Calculated properties

Sc2CoO4 (Fd-3m, cubic); r2SCAN+U; modulus of rigidity (G): 75 GPa; Young's modulus: 196 GPa
NiZnP (P4/nmm); DFT (r2SCAN); modulus of rigidity (G): 60 GPa; Young's modulus: 158 GPa
SnCdS2 (R-3m, rhombohedral); r2SCAN+rVV10; modulus of rigidity (G): 29 GPa; Young's modulus: 76 GPa
Hf5Mg3O13 (R-3, rhombohedral); DFT (r2SCAN); modulus of rigidity (G): 86 GPa; Young's modulus: 225 GPa